Cr(110) on Sr-ended SrVO3(001) (cubic perovskite structure) by r²SCAN+rVV10 (remark: the interface didn't stay intact) → spacing 1.48 Å
TiN(001)–rhombohedral oxyfluoride-type YOF(0001) interface by r²SCAN+rVV10 → spacing 2.29 Å